## β-silicon nitride (P6<sub>3</sub>/m), Sb-for-Si substitution, orientationally averaged, 1×10²⁰ cm⁻³ defects in the -1 charge state, Sb displaced on relaxation into an interstitial–vacancy-like pair, without phonon–carrier scattering
PBEsol (partly with r²SCAN force constants) + T-matrix and Boltzmann transport results
remark: the same calculation in r2SCAN missed its lab check on dopants that give free carriers; the defect's scattering is probably a little low; this method makes the pure crystal's conductivity far too high
added thermal resistivity at 300 K: 12 m K/kW

## Mg_Zr in a stack of (010)-oriented m-ZrO<sub>2</sub> between (001)-oriented TiN electrodes with an O excess of 5.5 nm⁻², in monoclinic ZrO<sub>2</sub>, 3.2 Å from the outermost electrode layer at interface 1, site with 7 O nearest neighbours, areal density 9.2×10¹³ cm⁻²
r²SCAN results
remark: one site in one model; not checked against measurements
formation energy at the electrode's Fermi level (against hcp Mg and hcp Zr): 2.29 eV

## TiC(100)-supported Co_3 cluster (bare support), lowest in energy among the heaped or upright isomers
r²SCAN+rVV10 results
remark: its magnetic state differs between methods
shortest Co-Co distance within the cluster: 2.33 Å
shortest distance to a surface C atom: 1.95 Å
net Bader charge on the cluster: 0.50 e
net Hirshfeld spin moment on the cluster: 6.0 μB
adhesion energy against the free cluster frozen in this shape (positive if bound): 5.00 eV

## one Ar atom on free-standing graphene with a ten-atom hole (two fused rings) whose 8 rim atoms each carry one H
r²SCAN+rVV10 results
remark: r2SCAN+rVV10 missed its lab check on the few such cases measured
energy relative to the free gas (at the transition state for passing through): 0.273 eV
adsorption energy (in its physisorption well, negative if bound): -0.121 eV
barrier to pass through the sheet from its physisorption well: 0.39 eV

## gas-phase reaction cyclo[C(CHCH2)CHCHCHCHCH] → cyclo[C(CCH2)CHCHCHCHCH] + H
ωB97M(2)//PBE0-D3(BJ) results
reaction enthalpy at 298 K: 433.6 kJ/mol

## the gas-phase dissociative ionization e⁻ + GaBr3(NCMe) → GaBr3⁺ + MeCN + 2 e⁻, NCMe: acetonitrile
ωB97M-V//ωB97X-D3(BJ) results
remark: not checked against measurements
thermochemical threshold energy at 0 K: 11.20 eV

## zincblende GeSi (F-43m), Hf-for-Si substitution, ordered structure, neutral charge state, defect concentration 1×10²⁰ cm⁻³
PBEsol (partly with r²SCAN force constants) + T-matrix and Boltzmann transport results
remark: the same calculation in r2SCAN missed its lab check; from a small supercell, whose images affect the defect strongly; the real, disordered material conducts heat much less well
mean phonon-defect scattering rate from the mass change alone (0.5 THz): 0.056 ns⁻¹
mean phonon-defect scattering rate from the mass change alone (1 THz): 1.3 ns⁻¹
mean phonon-defect scattering rate from the mass change alone (1.5 THz): 17 ns⁻¹
mean phonon-defect scattering rate from the mass change alone (2 THz): 170 ns⁻¹
mean phonon-defect scattering rate from the mass change alone (3 THz): 32 ns⁻¹
mean phonon-defect scattering rate from the mass change alone (4 THz): 33 ns⁻¹

## the gas-phase dissociation APTES → CH3CH2OSi(CH2CH2CH2)(OCH2CH3)2 + NH2, parent molecule: (3-aminopropyl)triethoxysilane
r²SCAN-D4//ωB97X-D3(BJ) results
remark: not checked against measurements
bond dissociation energy at 0 K: 3.29 eV

## a free-standing (001) film of 6 cation layers cut from monoclinic (P21/c) Hf0.5Zr0.5O2, Hf and Zr in alternate planes, with 2 HF taken up on each face per 27 Å² cell
r²SCAN on r²SCAN+rVV10 geometries results
remark: not checked against measurements
surface energy (mean of both faces, relative to the crystal and free HF at 0 K): -0.8 J/m²
energy relative to the bulk monoclinic (P21/c) phase and free HF at 0 K: -214.9 meV per cation
energy of the crystal that it was cut from relative to the bulk monoclinic (P21/c) phase: 0.3 meV per cation
energy change from the bare film (per HF taken up, negative if favorable): -2.032 eV

## vapor-phase Co(CO)(NO)(OH<sub>2</sub>) splitting into neutral Co(CO)(OH<sub>2</sub>) and NO fragments
ωB97M-V//ωB97X-D3(BJ) results
remark: not checked against measurements; spin-contaminated
bond dissociation energy at 0 K: 1.57 eV

## (101) surface of α-cristobalite SiO<sub>2</sub> with a single-silanol density of 4.9 nm⁻², ordered monolayer of the silanetriol C12H28O3Si (O-H* + R-Si(OH)3 → O-Si(OH)2R* + H2O, R = dodecyl), molecular coverage 2.45 nm⁻², 1 per periodic cell
rev-vdW-DF2 results
remark: not checked against measurements; the silanes aren't cross-linked
reaction energy per molecule (from the uncoated surface and the gas, negative if favourable): -1.56 eV
reaction energy per area (from the uncoated surface and the gas, negative if favourable): -3.8 eV/nm²

## Ru(cyclo[C(CH2CH2)CHCHCHCH])(dmpd) adsorbed on Ru(10-11), dmpd: 2,4-dimethylpentadienyl
rev-vdW-DF2 results
shortest bond from adsorbate Ru to surface Ru: 2.31 Å
shortest bond from adsorbate C to surface Ru: 2.13 Å
shortest bond from adsorbate H to surface Ru: 1.88 Å
longest Ru-C bond length within the adsorbate: 2.12 Å
longest C-H bond length within the adsorbate: 1.17 Å
longest C-C bond length within the adsorbate: 1.53 Å

## unsupported (011) nanosheet comprising 4 cationic layers of orthorhombic Pca21-HfO<sub>2</sub>, uncapped clean surfaces, c-axis polar
HSE06 on r²SCAN+rVV10 geometries results
remark: not checked against measurements; it may have no barrier to the lower form; only metastable
vacuum level at the polarization's positive face minus that at its negative face: -0.73 eV

## low-density a-InGaZnO<sub>4</sub> (ρ = 5.53 g/cm³), O atom (bonded to 1 In, 1 Ga and 2 Zn; to 1 In, 1 Ga and 1 Zn without the defect; 2.52 Å from the defect) at an O vacancy holding two H (charge +2; as one H on metal and a hydroxyl; the missing O was bonded to 1 Ga and 2 Zn; nearest metals Ga at 2.1 Å, Zn at 2.2 Å, Zn at 2.5 Å, Zn at 3.3 Å and Ga at 3.9 Å)
r²SCAN results
remark: not checked against measurements; a learned potential made the glass; without the cell's charged background, about 0.2 eV higher per unit of positive charge; with the core hole its sign may differ
initial-state O 1s binding-energy shift (relative to its element's mean in the defect-free film): 0.85 eV
initial-state O 1s binding-energy shift (relative to the same atom without the defect): 0.98 eV

## SiBrCl(ads) → SiCl(ads) + Br(ads) on Si-terminated NbSi<sub>2</sub>(10-12)
harmonic transition-state theory on rev-vdW-DF2 results
remark: this method missed its lab check on barriers; the saddle has no imaginary mode on a rigid slab; the surface itself rearranges
log10 of the forward rate constant in s⁻¹ (200 °C): 11.1
log10 of the forward rate constant in s⁻¹ (300 °C): 11.3
log10 of the forward rate constant in s⁻¹ (400 °C): 11.4
log10 of the backward rate constant in s⁻¹ (300 °C, per site at unit coverages): 3.2

## O<sub>3</sub>/θ-TaN(0001) with a full monolayer of NH on the next-layer N positions, molecular adsorbate, areal density 1.12 nm⁻²
r²SCAN+rVV10 results
remark: not checked against measurements; an idealized termination; at best metastable, as a reacted form is lower in r2SCAN+rVV10
adsorption energy (negative if bound): -1.31 eV

## BN_ads on iridium (211)
RPBE//rev-vdW-DF2 results
remark: the same calculation in rev-vdW-DF2 missed its lab check
formation energy (against BH3(g), NH3(g) and H2(g)): -1.33 eV

## NO<sub>3</sub> → NO<sub>2</sub> + O (gas phase), parent molecule: the neutral radical of the nitrato ligand
CCSD(T)//ωB97X-D3(BJ) results
remark: not checked against measurements
bond dissociation energy at 0 K: 1.97 eV

## the reaction SiH2I* → SiH2* + I* on Ru/Si-terminated CsCl-type RuSi(110)
RPBE//rev-vdW-DF2 results
remark: not checked against measurements
reaction energy (each species adsorbed separately): -0.06 eV

## clean (110) surface of tungsten, (3-aminopropyl)triethoxysilane adsorbed, 10 Pa gas pressure, 1.13 nm² cell
transition-state theory on optB88-vdW//r²SCAN+rVV10 results
remark: not checked against measurements
log10 of the equilibrium fractional coverage by the intact molecule, ignoring reactions (250 °C): 0.0

## amorphous In-Ga oxide (In:Ga = 1:1), O atom (bonded to 2 In and 1 Ga at 1.81 to 2.14 Å), defect-free, quenched sample 2
HSE06 on r²SCAN geometries results
remark: such values missed their lab check; a learned potential made the glass
quadrupole coupling C_Q of ¹⁷O: 5.41 MHz

## gaseous GaMe2(NHtBu)⁻, doublet, anion of: (tert-butylamido)dimethylgallium
ωB97X-D3(BJ) results
remark: the ion is at best metastable
Ga-C distance (center to ligand): 2.031 Å
Ga-N distance: 1.944 Å
C-Ga-C angle: 112 degrees
smallest C-Ga-N angle: 103 degrees
largest C-Ga-N angle: 111 degrees

## gaseous CdBr
PBE0-D3(BJ) results
dipole moment: 3.31 D
HOMO energy: -6.40 eV
calculated HOMO-LUMO gap: 2.63 eV
zero-point energy: 1.3 kJ/mol
standard entropy at 298 K: 265 J/(mol K)
harmonic wavenumber of the strongest infrared band: 219 cm-1

## free-standing α-Ga<sub>2</sub>O<sub>3</sub>(01-12) thin film (corundum, R-3c, 3 cation layers), hkl relative to a 5.0 Å × 5.0 Å × 13.4 Å cell, unpassivated
one-shot HSE06 on r²SCAN+rVV10 orbitals and geometries results
remark: not checked against measurements; the k-mesh can miss a band edge
ionisation energy (face with the higher vacuum level): 8.52 eV
ionisation energy (face with the lower vacuum level): 7.13 eV
electron affinity (face with the higher vacuum level): 4.93 eV
electron affinity (face with the lower vacuum level): 3.54 eV
calculated band gap (counting any surface states): 3.6 eV